## InGaZnO4 in P2/m, No. 10, Os substitutional on Ga, cation-ordered structure, total magnetic moment 2 μB for q = +3 and 1 μB for q = +2
DD-r2SCAN results
mass-weighted lattice relaxation ΔQ between the +3 and +2 charge states: 2.44 amu^½ Å
peak atomic displacement for the +3/+2 charge-state pair: 0.20 Å

## wurtzite GaN in P63mc, No. 186, Ga-site vacancy, spin magnetic moments of 1 and 0 μB in charge states -2 and -3, respectively
DFT (r2SCAN) results
mass-weighted lattice relaxation ΔQ between the -2 and -3 charge states: 1.38 amu^½ Å
peak atomic displacement for the -2/-3 charge-state pair: 0.08 Å

## diamond cubic Si in Fd-3m, interstitial C next to interstitial O, net spin 1 μB at charge +1 and 0 μB at charge 0
DD-r2SCAN results
mass-weighted lattice relaxation ΔQ between the +1 and 0 charge states: 0.77 amu^½ Å
peak atomic displacement for the +1/0 charge-state pair: 0.06 Å

## sapphire (Al2O3), Ir substitutional on Al, spin magnetic moments of 2 and 1 μB in charge states -2 and -3, respectively
HISS results
remark: one charge is never the lowest (negative U); the spin is unsure
mass-weighted lattice relaxation ΔQ between the -2 and -3 charge states: 10.70 amu^½ Å
peak atomic displacement for the -2/-3 charge-state pair: 0.77 Å

## monoclinic HfO2 in P21/c, No. 14, H–La defect pair (H_i–La_Hf), total magnetization (μB): 1 for q = -1, 0 for q = -2, metastable minimum for q = -1
hybrid DFT (HSE06) results
remark: one charge is never the lowest (negative U)
mass-weighted lattice relaxation ΔQ between the -1 and -2 charge states: 4.99 amu^½ Å
peak atomic displacement for the -1/-2 charge-state pair: 0.59 Å

## interstitial H near the interface of Si4O5N2 on Si(001), 0.9 Å into the Si from interface 1, bonded to 1 N at charge +1, bonded to 1 Si at charge -1
hybrid DFT (HSE06) results
remark: one site in one model; one charge is only metastable; a lower state of another sort isn't counted; its depth differs with its charge; this method missed its lab check; includes rebonding
1D configuration coordinate offset ΔQ, charge states +1/0: 5.0 amu^½ Å

## α-quartz SiO2 in P3221, No. 154, N substitutional on O, spin magnetic moments of 1 and 0 μB in charge states 0 and -1, respectively
DD-r2SCAN results
mass-weighted lattice relaxation ΔQ between the 0 and -1 charge states: 1.69 amu^½ Å
peak atomic displacement for the 0/-1 charge-state pair: 0.14 Å

## 4H-SiC, Co substitutional on Si, at a hexagonal (h) Si lattice site, total spin moment 1 μB in the 0 charge state and 2 μB in the -1 charge state, a metastable rather than ground state in the -1 charge state
hybrid DFT (HSE06) results
mass-weighted lattice relaxation ΔQ between the 0 and -1 charge states: 0.78 amu^½ Å
peak atomic displacement for the 0/-1 charge-state pair: 0.08 Å

## zinc-blende Si0.5Ge0.5 in F-43m, No. 216, Pt substitutional on Si, alloy with ordered site occupancy, spin-only moment 1 μ_B at charge state -1, 0 μ_B at charge state -2
HISS results
remark: the same atoms are lower as another defect; the spin is unsure
mass-weighted lattice relaxation ΔQ between the -1 and -2 charge states: 3.22 amu^½ Å
peak atomic displacement for the -1/-2 charge-state pair: 0.16 Å

## beta-Si3N4, vacancy–Si defect pair (V_N–Si_N), first N site 3-coordinate by Si, mean 1.74 Å, second N site 3-coordinate by Si, mean 1.74 Å, spin-only moments 1 μB (charge -1) and 0 μB (charge -2)
DD-r2SCAN results
remark: one charge is never the lowest (negative U)
mass-weighted lattice relaxation ΔQ between the -1 and -2 charge states: 1.81 amu^½ Å
peak atomic displacement for the -1/-2 charge-state pair: 0.18 Å

## cubic Y2O3, O-site vacancy, spin magnetic moments of 1 and 0 μB in charge states +1 and 0, respectively
HISS results
mass-weighted lattice relaxation ΔQ between the +1 and 0 charge states: 1.75 amu^½ Å
peak atomic displacement for the +1/0 charge-state pair: 0.08 Å

## diamond-cubic Ge, Bi-vacancy complex (V_Ge–Bi_Ge), spin magnetic moments of 1 and 2 μB in charge states 0 and -1, respectively
hybrid DFT (HSE06) results
remark: the spin is unsure; depends on the cell's size
mass-weighted lattice relaxation ΔQ between the 0 and -1 charge states: 0.83 amu^½ Å
peak atomic displacement for the 0/-1 charge-state pair: 0.03 Å

## interstitial H near the interface of SiO2 on Si0.75Ge0.25(110) strained to Si, 0.1 Å into the Si0.75Ge0.25 from interface 2, bonded to 2 Si at charge +1, bonded to 1 Si at charge -1
hybrid DFT (HSE06) results
remark: one site in one model; its depth differs with its charge; this method missed its lab check; includes rebonding
1D configuration coordinate offset ΔQ, charge states +1/-1: 7.0 amu^½ Å

## vacant O site near the boundary between non-crystalline HfO2 and non-crystalline In3GaZn2O8, 2.9 Å from interface 1 in a-In3GaZn2O8, coordinated by 2 Ga and 2 In
hybrid DFT (HSE06) results
remark: one site in one model; one charge is only metastable; the glass itself may hold the carrier; includes a wider rearrangement of the stack; not converged with the cell's size; a lower structure may be missing; this method missed its lab check; includes rebonding
1D configuration coordinate offset ΔQ, charge states +2/0: 22.6 amu^½ Å

## V_O near the interface of Al2O3 with cation-terminated In0.5Ga0.5As(001), 5.8 Å into the amorphous Al2O3 from interface 2, the lower cation-terminated (001) face of In0.5Ga0.5As against Al2O3, at a site bonded to 3 Al
hybrid DFT (HSE06) results
remark: one site in one model; one charge is only metastable; a nearby site is lower; a lower state of another sort isn't counted; not converged with the cell's size; a lower structure may be missing; this method missed its lab check; includes rebonding
1D configuration coordinate offset ΔQ, charge states +2/+1: 12.7 amu^½ Å

## m-ZrO2, Hg substitutional on Zr, total magnetization (μB): 0 for q = 0, 1 for q = -1, metastable minimum for q = 0
HISS results
remark: one charge is never the lowest (negative U)
mass-weighted lattice relaxation ΔQ between the 0 and -1 charge states: 4.97 amu^½ Å
peak atomic displacement for the 0/-1 charge-state pair: 0.37 Å